compound  system  theory  remark  a_iso(⁹¹Zr) [MHz]
monoclinic zirconium(IV) oxide  O-site Se, charge -1, spin 1/2, on the O site with 3 Zr at a mean 2.09 Å, about C1 symmetry, nucleus: Zr with 7 O at 2.06 to 2.31 Å, 5.59 Å from the atom with the most spin  DD-PBE0 on HSE06 geometries  hardly checked against measurements for such a metal; much of the isotropic part may be the PAW potential's error; the isotropic part is numerically unsure by about 3 MHz; the orbital term is left out, and may be large; the isotropic part lacks core polarization  -4.88